Computed values

Formula; Symmetry; Functional; Result
IrMnSi; No. 62; r²SCAN; "density 10.71 g cm⁻³; formation energy with respect to competing phases -124 meV atom⁻¹; cohesive energy per atom 5.71 eV atom⁻¹; total density of states (TDOS) at EF 0.05 per eV per atom"
Bi8TaSb7O32; P-1; r²SCAN; "density 8.39 g cm⁻³; formation energy with respect to competing phases 1 meV atom⁻¹; cohesive energy per atom 4.40 eV atom⁻¹"